Computed values

DFT-LDA run on (10-10)-oriented Mn2Ga2Sn surface [P-3m1, no. 164], 11.3 Å film finished: electron work function = 4.23 eV
r2SCAN meta-GGA run on (110)-oriented Ta2Nb2CrN5 surface [I4mm, no. 107], 6.5 Å film (remark: not the ground state; doubtful: the cell's symmetry or starting geometry may have kept it from a lower structure) finished: electron work function = 2.73 eV
HSE06 hybrid DFT run on (110)-oriented TiAuAl surface [I4mm, no. 107], 8.3 Å film finished: electron work function = 4.39 eV
r2SCAN meta-GGA run on Ti3Mo2, (0001) film, about 9 Å thick ({111} on the underlying cubic axes), with Nb for the outermost Ti finished: electron work function = 3.71 eV
HSE06 hybrid DFT run on SrYAu2Zn2 [P-3m1], (11-20) surface, 9.1 Å film finished: electron work function = 3.28 eV
HISS run on Ag2In3 [C2/m], (100) surface, 4.5 Å film finished: electron work function = 4.23 eV
r2SCAN meta-GGA run on HgSnBi2, thin film exposing the (11-20) face, about 9 Å thick ({110} on the underlying cubic axes) finished: electron work function = 4.28 eV
TASK run on (100)-oriented ScNbSi surface [P4/nmm, no. 129], 9.6 Å film finished: electron work function = 3.29 eV
HSE06 hybrid DFT run on MgPdGa, (10-10) film, about 8 Å thick (on the ordered crystal's own axes), with Al for the outermost Ga finished: electron work function = 4.26 eV
GGA-PBEsol run on (10-10)-oriented LaScNi2Ga2 surface [P-3m1, no. 164], 7.4 Å film (remark: doubtful: the cells may differ in a second way, such as a distortion that only some of them made, so their differences needn't come from the stated change) finished: electron work function = 2.82 eV
GGA-PBEsol run on (110)-oriented TaPtZn2 surface [P4mm, no. 99], 4.0 Å film finished: electron work function = 4.49 eV
r2SCAN meta-GGA run on Fe5Si [P-3m1], (11-20) surface, 3.9 Å film finished: electron work function = 4.78 eV
r2SCAN+rVV10 run on Sc2Rh4ZnSn [R-3m], (10-10) surface, 5.1 Å film finished: electron work function = 3.97 eV
GGA-PBEsol run on (10-11)-oriented hcp Ni surface [P63/mmc, no. 194], 5.6 Å film finished: electron work function = 5.08 eV; vs experimental value: Ni (Fm-3m): work function 5.04 eV
r2SCAN meta-GGA run on (100)-oriented ZrPd2Cu surface [Pmmn, no. 59], 4.6 Å film finished: electron work function = 4.52 eV
GGA-PBEsol run on (110)-oriented Cs3Te2Se2 surface [P-1, no. 2], 4.4 Å film finished: electron work function = 3.93 eV
GGA-PBEsol run on (10-10)-oriented ZrAgAl surface [P-62m, no. 189], 5.9 Å film finished: electron work function = 3.88 eV
BEEF-vdW run on (101)-oriented Ba2La4Sb3O2 surface [I4/mmm, no. 139], 14.5 Å film finished: electron work function = 2.71 eV
DFT-LDA run on (100)-oriented NiAl2 surface [I4/mmm, no. 139], 6.0 Å film finished: electron work function = 4.63 eV
r2SCAN+rVV10 run on (010)-oriented Ag2Cr2SiS6 surface [C2/m, no. 12], 5.1 Å film (remark: not the ground state) finished: electron work function = 5.01 eV
GGA-PBEsol run on (010)-oriented Y3Co2Sn3 surface [C2/m, no. 12], 10.8 Å film finished: electron work function = 4.22 eV
HSE06 hybrid DFT run on (001)-oriented SrPd4Si2 surface [P42/mnm, no. 136], 9.4 Å film finished: electron work function = 3.59 eV
HSE06 hybrid DFT run on (010)-oriented La3Co2Ge4 surface [C2/m, no. 12], 4.2 Å film finished: electron work function = 2.92 eV
GGA-PBEsol run on Hf3RuCu2 [P4/mmm], (110) surface, 9.1 Å film finished: electron work function = 4.17 eV